Simulation summary

| formula | space group | system | functional | remark | result |
|---|---|---|---|---|---|
| AgInSe2 | P4/nmm | neutral Ag vacancy, 32-atom cell, from the pure elements | PET-MAD-S 1.6 (machine-learned potential) | - | E_form 0.3 eV |
| monoclinic GaInN8Sc2Y4 | Cm, monoclinic | - | r2SCAN | doubtful: it includes the strain energy of another functional's geometry | mixing enthalpy with respect to C2/m Y2ScInN4 and C2/m Y2ScGaN4 3.398 meV/atom |
| NiAs-type PtSb | P63/mmc, hexagonal | (11-20) facet, 8.5 Å thick layer | AM05 | - | E_vac − E_F 4.6 eV |
| hexagonal HfNi3 | P63/mmc, hexagonal | (0001) facet, 10.7 Å thick layer | PBE | - | γ_surf 2.0 J m⁻² |
| ZrCuSiAs | P4/nmm | (100) surface, 5.5 Å film | optB88-vdW | - | E_vac − E_F 4.5 eV |
| GeSiCSn | P3m1 | N substituting for C, 11.1% N | PBE | - | density of states N(E) averaged over approximately E_F ± 0.4 eV 0.130 states/eV per atom |
| TaSiAs | P4/nmm | (100) surface, 8.7 Å film | PBEsol | - | E_vac − E_F 4.6 eV |
| trigonal Al2InP3 | P3m1, trigonal | In_i^{×} center, 24-atom simulation cell, with respect to the elemental phases | PBE | - | E_form 4.3 eV |
| BiBr4O4Sb3 | - | Sn_Sb center (site 2 of 2) in a sheet, 1-in-6 replacement | r2SCAN | doubtful | ionization potential (IP) 6.2 eV |
| Ga2AlN2As | P3m1 | neutral Al-on-Ga antisite (4-fold site), 24-atom cell | r2SCAN | - | density of states N(E) averaged over approximately E_F ± 0.4 eV 0.152 states/eV per atom |
| trigonal MoReS3Te | P3m1, trigonal | Se_Te center, 1-in-4 replacement | PBE | - | density of states N(E) averaged over approximately E_F ± 0.4 eV 0.243 states/eV per atom |
| orthorhombic In2N5Sc2Y | Imm2, orthorhombic | (0 1 0) facet, 6.9 Å thick layer | PET-MAD-S 1.6 (machine-learned potential) | - | γ_surf 1.1 J m⁻² |
| trigonal AlGaInP3 | P3m1, trigonal | (11-20) facet, 6.0 Å thick layer | LDA | - | ionization potential (IP) 5.6 eV |
| hexagonal MoS2Te2W | P-6m2, hexagonal | V_W^{×} center, biaxial ε_∥ = -0.75%, (0001) plane in the ordered lattice's basis, cell size 24 atoms | PBE+D3(BJ) | - | average outward displacement of the defect's nearest neighbors 0.041 angstrom; maximum host-atom displacement 0.096 angstrom |
| HfTiNb2O8 | C222 | - | PBE | - | E_form -2.9 eV/atom |
| CrNbSe4 | Pmn21 | - | rev-vdW-DF2 | - | magnetic moment per atom 0.4 μB per atom |
| monoclinic Sb4Se3Te3 | C2/m, monoclinic | (0 1 0) facet, 4.1 Å thick layer | PBEsol | - | ionization potential (IP) 4.9 eV |
| Rh3Si2 | - | (0001) film, about 10 Å thick | PBEsol | - | E_vac − E_F 4.6 eV |
| monoclinic Ge2SiSn | Cm, monoclinic | - | r2SCAN | - | Θ_D (elastic) 353.2 K |
| orthorhombic Hg2O4Si | Fddd, orthorhombic | two-dimensional crystal, 2-layer-thick film | MACE-MPA-0+D3(BJ) (machine-learned potential) | - | energy of cleavage 0.7 J m⁻² |
| In4AsP3 | P-43m | - | PBE | - | G_VRH 29.59 GPa; E_VRH 75.63 GPa; C11 83.02 GPa; C12 43.70 GPa; C44 38.91 GPa; ν_VRH 0.278 |
| trigonal Al2GaInN4 | P3m1, trigonal | (11-20) facet, 6.5 Å thick layer | PBE | - | ionization potential (IP) 5.6 eV |
| orthorhombic Cu2O3Sr | Pmmn, orthorhombic | (1 0 0) facet, 7.9 Å thick layer | AM05 | doubtful: the gap is so narrow that the bands may be crossed or inverted | calculated direct band gap 0.113 eV |
| monoclinic As3Be2PSi2 | Pm, monoclinic | Be_As^{×} center (site 1 of 3), 32-atom supercell | PBEsol | - | density of states N(E) averaged over approximately E_F ± 0.4 eV 0.137 states/eV per atom |
| orthorhombic AsNb2P | Imm2, orthorhombic | (0 1 0) facet, 6.9 Å thick layer | PW91 | - | density of states N(E) averaged over approximately E_F ± 0.2 eV 0.648 states/eV per atom |
| MgCu2-type W2Zr | - | V_W^{×} center, 24-atom supercell | PBE | - | density of states N(E) averaged over approximately E_F ± 0.4 eV 0.763 states/eV per atom |
| monoclinic BaSSe | Cc, monoclinic | (0 1 0) facet, 4.9 Å thick layer | r2SCAN | - | electron affinity 3.5 eV |
| tetragonal HfN3Zr2 | I4/mmm, tetragonal | (0 0 1) facet, 6.9 Å thick layer | PBE | - | density of states N(E) averaged over approximately E_F ± 0.2 eV 0.360 states/eV per atom |
| ZrTi2N3 | C2/c | - | LDA | - | density of states N(E) averaged over approximately E_F ± 0.4 eV 0.398 states/eV per atom |
| HfTiN | Cmmm | (010) surface, 11.2 Å film | PBEsol | - | density of states N(E) averaged over approximately E_F ± 0.2 eV 0.817 states/eV per atom |
| rhombohedral GaInS2 | R3m, rhombohedral | two-dimensional crystal, layer count 1 | PBE+D3(BJ) | - | hole conductivity effective mass (directional harmonic mean) 3.614 m0 |
| monoclinic GeN2OSi | P21, monoclinic | (1 0 0) facet, 4.8 Å thick layer | PBE+D3(BJ) | doubtful: it includes the strain energy of another functional's geometry | γ_surf 1.8 J m⁻² |